- the gas-phase oxidative addition Ir(EtCp) + GeH4 → IrH(EtCp)(GeH3): ωB97X-D3(BJ) q(Ir) (Hirshfeld, reactant 1) 0.04 e, Ge–H bond length (reacting bond, second reactant) 1.53 Å, MBO of the reacting Ge–H bond in reactant 2 0.96, germanium partial charge in reactant 2 (Hirshfeld scheme) 0.24 e